Compound & System & Functional & Remark & Defect formation energy at the valence band maximum (q = 0) [eV] \\
\hline
gallium nitride & oxygen substitutional on nitrogen (ON), growth conditions chosen to minimise the dopant's formation energy, chemical potentials of -3.37 eV (O) and -1.13 eV (N) referenced to the elements & r2SCAN with HSE06 band edges + a hydrogenic model with r2SCAN's band mass & not checked against measurements & 1.33 \\